Simulation summary

| Crystal | Space group | System | Method | Result | lab value |
|---|---|---|---|---|---|
| Al1 As3 Ga2 | #156 | +2.4% biaxial strain in the (0001) plane, other dimensions held | GFN1-xTB (tight binding) | lowest optical phonon at the zone centre (negative if imaginary) 45.89 cm⁻¹ | - |
| As1 In3 P2 | #44 | - | MACE-MPA-0 (machine-learned potential) | lowest optical phonon at the zone centre (negative if imaginary) 64.21 cm⁻¹ | - |
| S2 W1 | #194 | +1.6% biaxial strain in the (0001) plane, other dimensions held | PBE+D3(BJ) | lowest optical phonon at the zone centre (negative if imaginary) 28.18 cm⁻¹; mean electronic relative permittivity 11.70 | unstrained S2 W1 (3R, R3m): electronic permittivity = 6.8 (along c, 77 K, derived from reflectance at 0.83 um, liquid-nitrogen temperature) |
| ordered ZnS0.5Se0.5 | #160 | - | PBEsol | lowest optical phonon at the zone centre (negative if imaginary) 60.71 cm⁻¹; mean electronic relative permittivity 6.745 | - |
| Co2 Ni1 Pd1 | #25 | - | PET-OMat-S (machine-learned potential) | lowest optical phonon at the zone centre (negative if imaginary) 115.1 cm⁻¹ | - |
| Si11 Sn1 | #115 | +2% biaxial strain in the (001) plane | GFN1-xTB (tight binding) | lowest optical phonon at the zone centre (negative if imaginary) 52.88 cm⁻¹ | - |
| Al2 Ba1 O6 Ti1 | #155 | - | PBE | lowest optical phonon at the zone centre (negative if imaginary) -312.3 cm⁻¹ | - |
| antifluorite Mg2Pb | - | -3% uniaxial strain along [001] | PET-OMat-S (machine-learned potential) | lowest optical phonon at the zone centre (negative if imaginary) 162.9 cm⁻¹ | - |
| Hf3Pt2Si3 | Cmcm | - | SevenNet-0 (machine-learned potential) | lowest optical phonon at the zone centre (negative if imaginary) 39.51 cm⁻¹ | - |
| Ni1 Ru1 Si2 | #4 | -1% uniaxial strain along [001] | MACE-MPA-0 (machine-learned potential) | lowest optical phonon at the zone centre (negative if imaginary) 106.3 cm⁻¹ | - |
| Ru6 Si4 Sr1 Ti1 | #191 | - | SevenNet-0 (machine-learned potential) | lowest optical phonon at the zone centre (negative if imaginary) -121.5 cm⁻¹ | - |
| ordered Hf0.5Zr0.5SiO4 | #119 | +3% biaxial strain in the (001) plane | MACE-MPA-0 (machine-learned potential) | lowest optical phonon at the zone centre (negative if imaginary) 155.9 cm⁻¹ | - |